First-principles data

NbV3O8 (Pm)
functional: DFT (r2SCAN)
DOS near EF (about ±0.4 eV): 0.232 states/eV per atom
spin polarization near the Fermi level: 98.10 %
highest spin moment of any atom: 1.478 μB

Hf2TlC (P63/mmc), S substituting for C, 25% S
functional: DFT-PBEsol
DOS near EF (about ±0.4 eV): 0.361 states/eV per atom

MoCo3 (Pmmn), (100) surface, 8.0 Å film
functional: DFT-PBEsol
specific surface energy: 2.97 J m⁻²

rhombohedral Sc3Ti3Zn7 (R3m)
functional: hybrid DFT (HSE06)
computed bandgap energy: 0.00 eV